First-principles data

reaction Ru(acac)2(CO)2* → Ru(CH3C(O)CHC(CH2)O)(acac)(CO)2* + H* on Ru(10-15) precovered with 1.2 acac per nm², 1.69 nm² cell, acac: acetylacetonate
functional: rev-vdW-DF2
remark: this method missed its lab check on clean surfaces' barriers; it binds differently on the clean surface
energy of the transition state less that on the clean surface, both relative to the gas: 0.31 eV

intermediate in the aqueous cleavage of the Ge-Si bond of Ge(OH)3-SiH3 (a cluster model of SiGe) by HF2⁻ with NH4⁺, 3 further explicit waters, etchant at 1 mol/L, its parts already together, associative path; at this point: adduct
functional: B3LYP-D4/C-PCM
Ge-Si distance (bond to the leaving group): 2.390 Å
Ge-F distance (new bond): 2.026 Å
angle between the new bond and the bond to the leaving group: 84 degrees